Calculated properties

sapphire (alumina), (F_O + H_i) complex, charge -1, spin 1/2, about C1 symmetry, nucleus: Al with 1 F at 1.82 Å and 5 O at 1.91 to 2.06 Å, 2.66 Å from the atom with the most spin by hybrid DFT (HSE06) (remark: this charge is never the stable one; the isotropic part lacks core polarization) => smallest-magnitude principal value of the ²⁷Al hyperfine tensor 405 MHz, intermediate-magnitude principal component of A(²⁷Al) 406 MHz, largest-magnitude principal value of the ²⁷Al hyperfine tensor 454 MHz
wurtzite aluminum nitride [P6_3mc, hexagonal], N_Al center, charge +1, spin 1/2, about Cs symmetry, nucleus: Al with 4 N at 1.85 to 1.98 Å, 2.8 Å from the atom with the most spin, mean of 2 alike by hybrid DFT (HSE06) (remark: the isotropic part lacks core polarization) => smallest-magnitude principal value of the ²⁷Al hyperfine tensor 29.5 MHz, intermediate-magnitude principal component of A(²⁷Al) 29.9 MHz, largest-magnitude principal value of the ²⁷Al hyperfine tensor 39.8 MHz